According to DD-RSH-CAM, the Ce_B defect in Al7BN8 (space group Cm, no. 8) (an ordered alloy) (remark: less sure for a partly filled d or f shell; not checked against measurements) has a transition level above valence band (+1/0) of 2.78 eV and a transition level below conduction band (+1/0) of 3.12 eV. At the HSE06 ΔSCF on r2SCAN+rVV10 geometries level, a C atom (bonded to O and 2 C; one of 2 alike) of intact adsorbed acetylacetone (enol) on bare zinc-blende ZnS(110) (coverage 0.82 per nm²) (remark: its lab check passed, but had no case like this; less sure, as electrons probably drifted into a level that the hole pulls down) shows a core-level C 1s binding energy (from the vacuum level of the adsorbate-free surface, calibrated to one measured line) of 293.21 eV. At the HSE06 ΔSCF on r2SCAN geometries level, an O atom (of a hydroxyl; neighbours Zn at 2.07 Å (which has 4 O), Zn at 2.07 Å (4 O), In at 2.26 Å (6 O); H at 0.967 Å; 0.97 Å from the defect) at an O vacancy holding two H (charge +2; as one H on metal and a hydroxyl; the missing O was bonded to 4 In; nearest metals In at 2.1 Å, In at 2.3 Å, In at 2.3 Å, In at 2.6 Å and Ga at 3.5 Å) in amorphous indium gallium zinc oxide with an atomic ratio of In:Ga:Zn = 3:1:2 (remark: a learned potential made the glass; without the cell's charged background, about 0.2 eV higher per unit of positive charge) shows a core-level O 1s binding-energy shift (relative to its element's mean in the defect-free film) of 1.90 eV. At the rev-vdW-DF2 level, solid Ag3(C5BrF6N2)3 (C5BrF6N2 has SMILES FC(F)(F)c1n[n-]c(C(F)(F)F)c1Br) (molecular crystal, space group Pbca, 8 formula units per primitive cell) shows a density of 3.002 g/cm³, a shortest lattice constant of 14.120 Å, a middle lattice constant of 15.339 Å and a longest lattice constant of 23.898 Å. At the r2SCAN+rVV10 level, the reaction PH3(g) + Cl* → PH2* + HCl(g) (exchange with a surface group; the molecule's H atom bonds to the surface group's Cl atom, and the rest of the molecule stays on the surface) at a surface In atom on otherwise clean InSb(110) (a neighbouring Sb bears H, 1.80 nm² cell) (remark: the saddle may be that of another motion) shows a Bader charge of the reacting Cl atom at the transition state of -0.37 e, a Bader charge of the reacting P atom at the transition state of 0.67 e and a Bader charge of the reacting H atom at the transition state of 0.34 e. At the r2SCAN+rVV10 level, a loss peak (mostly the bend of OH bonded to Hf and Si) in the infrared difference spectrum (after less before, reacting groups only, field normal to the surface, 20 cm-1 line width) of the step O-HfCl3* + H2O2 → O-HfCl2(OOH)* + HCl (earlier: HfCl4 binds at O-H and loses Cl as HCl) on hydroxylated (101) face of α-cristobalite SiO2 with 4.9 OH nm⁻² present as single silanols (1.6 nm² cell) (remark: such values missed their lab check in r2SCAN+rVV10; the product may have lower forms) shows a harmonic wavenumber of 1136 cm-1. According to PBEsol ΔSCF on r2SCAN+rVV10 geometries, a C atom (in C12H9Co2O6; bonded to 3 H and C; one of 3 alike) of reacted dicobalt hexacarbonyl tert-butylacetylene (split into C12H9Co2O6 (on N and Si) and H (on N)) on pristine (0001) facet of β-phase Si3N4 (coverage 0.67 per nm²) (remark: its lab check passed, but had no case like this; the surface is metastable, as it has a lower form; other products may be lower) has a core-level C 1s binding energy (from the vacuum level of the adsorbate-free surface, calibrated to one measured line) of 289.85 eV. At the RPBE on r2SCAN geometries level, an extra Sb atom in amorphous TaC (relaxed from the largest voids, mean over sites) (remark: the same calculation in r2SCAN missed its lab check; a learned potential made the glass; the glass settled further at some sites; some hops end in hardly any well; single hops understate the barrier to diffusion) shows a barrier of the easiest single hop of 2.24 eV and a solution energy at the easiest hop's saddle (against bulk Sb) of 4.00 eV. According to DD-r2SCAN, a nearest-neighbor Si_C–F_i pair in 4H-SiC (on the quasi-cubic site of C, net spin 1 μB at charge +2 and 0 μB at charge +1, in a metastable form at charge +1) (remark: one charge is never the lowest (negative U); the carrier changes its orbital on the way; from an extrapolated curve; such barriers missed their lab check, and real ones can be far lower) has a classical capture barrier from the configuration-coordinate curves (electron capture at charge +2) of 1.11 eV and a classical capture barrier from the configuration-coordinate curves (hole capture at charge +1) of 0.02 eV. At the r2SCAN+rVV10 level, an uncharged 180° domain wall in an SnS-type monolayer of Ge2SSe (Ge and S above, Ge and Se below) (started on a row with a lower metal, two walls per 10 cells) (remark: not checked against measurements; the wall may be at a saddle, and functionals differ widely) shows a wall energy (negative if stripes are preferred) of 191.53 meV/Å, a wall width (from the steepest gradient between rows) of 4.0 Å and a peak polar displacement between the walls as a share of the uniform layer's of 1.05. According to r2SCAN on HSE06 geometries, a nearest-neighbor Ge_Al–Ge_Al pair in α-Al2O3 (charge -1, spin 1/2, about C1 symmetry, nucleus: Ge with 6 O at 1.90 to 2.14 Å, part of the defect and with the most spin) (remark: this charge is never the stable one) has a quadrupole coupling eQVzz/h of ⁷³Ge of 35.0 MHz and a net spin on the atom (in its Voronoi cell) of 0.402 electrons. According to optB88-vdW on rev-vdW-DF2 geometries, an ordered monolayer of the amine C10H6F17N (R-NH2 → RNH2*, R = 1H,1H,2H,2H-perfluorodecyl) on bare wurtzite ZnO(10-10) (1.99 molecules per nm², 1 per cell) (remark: not checked against measurements) has a reaction energy per molecule (from the uncoated surface and the gas, negative if favourable) of -2.72 eV. At the TASK on r2SCAN geometries level, 3C-SiC (space group F-43m) doped with 1.5×10²¹ cm⁻³ Tl occupying 3.12% of the Si sites (periodic array of neutral dopants, at the undoped r2SCAN lattice, no spin-orbit coupling) (remark: not checked against measurements; its carriers are neither clearly free nor bound) shows a shift of the conduction band edge on doping (aligned at the host's cores) of 0.174 eV, a spectral weight kept by the conduction band edge of 93 %, a share of the conduction band edge on Tl of 3.2 % and a spin splitting of the conduction band edge (minority minus majority) of 0.006 eV. At the r2SCAN with HSE06 band edges level, the Pt_Al defect in ordered In0.125Al0.875N (space group Cm, no. 8) (an ordered alloy, on the 2a site with 4 N neighbours at a mean 1.91 Å) (remark: spin-orbit coupling matters here, and is left out; less sure for a partly filled d or f shell; the host's gap may be too narrow) shows a transition level above valence band (-1/-2) of 3.30 eV and a transition level below conduction band (-1/-2) of 1.23 eV. At the harmonic transition-state theory on RPBE//rev-vdW-DF2 level, the reaction Al(CH3CH(CH2)CH3)3I* + ZrI3* → Al(CH3CH(CH2)CH3)2I* + Zr(CH3CH(CH2)CH3)I3* on Al-terminated D023-ZrAl3(110) (remark: an adsorbate has partly split) shows a log10 of the forward rate constant in s⁻¹ (200 °C, per site at unit coverages) of -7.1, a log10 of the forward rate constant in s⁻¹ (300 °C, per site at unit coverages) of -3.9 and a log10 of the forward rate constant in s⁻¹ (400 °C, per site at unit coverages) of -1.7. According to r2SCAN with HSE06 band edges, Pd on Ga's site in luzonite Ga3AlAs4 (space group P-43m) (an ordered alloy) has a zero phonon line (electron capture at charge 0) of 0.98 eV. At the HSE06 on r2SCAN geometries level, an O atom (bonded to 4 In; 3.46 Å from the defect) at interstitial H (charge +1; as a hydroxyl; nearest metals In at 2.6 Å, In at 2.6 Å, In at 2.7 Å, Zn at 2.8 Å and Zn at 2.9 Å) in amorphous In-Zn mixed oxide with a molar In-to-Zn ratio of 2:1 (remark: such values missed their lab check; a learned potential made the glass) shows a quadrupole coupling C_Q of ¹⁷O of 3.71 MHz. According to DFT-r2SCAN, a nearest-neighbor S_C–S_C pair in C (space group Fd-3m, no. 227) (charge -2, Cs symmetry, atom: the defect's S, with 7 C and 1 S as neighbours) has a single-atom (Einstein) wavenumber (stiffest axis, with all other atoms held) of 774 cm-1, a single-atom (Einstein) wavenumber (middle axis, with all other atoms held) of 618 cm-1, a single-atom (Einstein) wavenumber (softest axis, with all other atoms held) of 594 cm-1 and a single-atom (Einstein) wavenumber (stiffest axis, with all other atoms held, 96-site cell, one k-point) of 784 cm-1. At the DFT-r2SCAN level, an In atom (bonded to 6 O; 3.36 Å from the defect) at interstitial H (charge +1; as a hydroxyl; nearest metals Ga at 2.4 Å, Ga at 2.4 Å, Ga at 3.0 Å, Ga at 3.1 Å and In at 3.4 Å) in amorphous In-Ga oxide (In:Ga = 1:2) (remark: not checked against measurements; a learned potential made the glass; without the cell's charged background, about 0.2 eV higher per unit of positive charge; with the core hole its sign may differ) shows an initial-state In 1s binding-energy shift (relative to its element's mean in the defect-free film) of -0.21 eV and an initial-state In 1s binding-energy shift (relative to the same atom without the defect) of 0.06 eV. According to harmonic transition-state theory on optB88-vdW//rev-vdW-DF2, the reaction Hf(CH2)(CH3)* → Hf(CH3)* + CH2* on Si-terminated HfSi(210) (axes b < c < a) (remark: the same calculation in rev-vdW-DF2 missed its lab check on barriers) has a log10 of the forward rate constant in s⁻¹ (200 °C) of 0.2, a log10 of the forward rate constant in s⁻¹ (300 °C) of 2.3, a log10 of the forward rate constant in s⁻¹ (400 °C) of 3.9 and a log10 of the backward rate constant in s⁻¹ (300 °C, per site at unit coverages) of 6.5. According to r2SCAN on HSE06 geometries, the Zn_Zr defect in monoclinic ZrO2 (space group P2_1/c, no. 14) (charge -1, spin 1/2, about C1 symmetry, nucleus: Zr with 7 O at 2.08 to 2.20 Å, 2.08 Å from the atom with the most spin) (remark: this charge is never the stable one; the isotropic part lacks core polarization; in a test radical the isotropic part was over 25% off the all-electron value) has an axial ⁹¹Zr hyperfine coupling b (A∥ = a + 2b) of -0.45 MHz. At the DFT-r2SCAN level, interstitial F in a stack of amorphous Al2O3 between Ru(0001) electrodes (3.5 Å inside the electrode from interface 2, 10.5×10¹³ per cm²) (remark: one site in one model; only its sign was checked against measurements) shows a shift of the electron barrier (positive if the effective work function rises) of -0.06 eV. At the r2SCAN ΔSCF on r2SCAN+rVV10 geometries level, a surface Co atom (bonded to H and 9 Co, and to Si of the adsorbate; 0.1 Å above the adsorbate-free surface's top heavy atom; one of 3 alike) beside the adsorbed product of the step SiH2* → SiH* + H* (earlier: SiH4 dissociates at its bond to H, then the fragment gives H to the face) on adsorbate-free Co(0001) (coverage 1.19 per nm²) (remark: its lab check passed, but had no case like this; its calibration, in a metal, may not carry over; the product may have lower forms; about the mean of a spin-split line) shows a core-level Co 2p3/2 binding energy (from the Fermi level, calibrated to one measured line) of 778.42 eV. According to HSE06 on r2SCAN geometries, an O atom (bonded to 1 Ga and 3 Zn; 2.76 Å from the defect) at interstitial H (charge -1; as a hydroxyl; nearest metals Zn at 2.4 Å, Ga at 2.4 Å, In at 2.7 Å, Zn at 2.8 Å and Zn at 2.8 Å) in amorphous indium gallium zinc oxide with an atomic ratio of In:Ga:Zn = 1:3:2 (remark: such values missed their lab check; a learned potential made the glass; metals trap two of the electrons, and in HSE06 such forms are almost never as stable as charge +1) has a quadrupole coupling C_Q of ¹⁷O of -2.12 MHz.